vdW-DF-cx run on rock-salt LuBi [Fm-3m], (001) facet, 18.4 Å film finished: DOS near EF (about ±0.2 eV) = 0.150 states/eV per atom
r2SCAN run on TiMoN2, film, in (10-10) orientation,, about 7 Å thick, with As for the outermost N finished: DOS near EF (about ±0.2 eV) = 0.601 states/eV per atom